4H-SiC in P63mc, Cl on C's site next to N on C's site, 4H polytype, charge -1, spin 1/2, on the hexagonal site of C and the hexagonal site of C, about C1 symmetry, nucleus: Cl with 2 Si at 2.14 to 2.43 Å, part of the defect, 2.43 Å from the atom with the most spin / r2SCAN on HSE06 geometries (remark: the isotropic part lacks core polarization; in a test radical the isotropic part was over 25% off the all-electron value) / isotropic hyperfine parameter A$_{iso}$ of chlorine-35: 39.2 MHz / anisotropic ³⁵Cl hyperfine parameter b (A∥ = a + 2b): 2.85 MHz
monoclinic zirconium dioxide in P2$_{1}$/c, Cl substitutional on O neighboring interstitial F (Cl$_{O}$–F$_{i}$), charge -1, spin 1/2, on the O site with 3 Zr at a mean 2.09 Å, about C1 symmetry, nucleus: Cl with 4 Zr at 2.48 to 2.85 Å, 5 O at 2.54 to 2.82 Å and 1 F at 2.55 Å, part of the defect, 2.48 Å from the atom with the most spin / PBEsol on HSE06 geometries (remark: the isotropic part lacks core polarization; in a test radical the isotropic part was over 25% off the all-electron value) / isotropic hyperfine parameter A$_{iso}$ of chlorine-35: -2.75 MHz / anisotropic ³⁵Cl hyperfine parameter b (A∥ = a + 2b): -0.41 MHz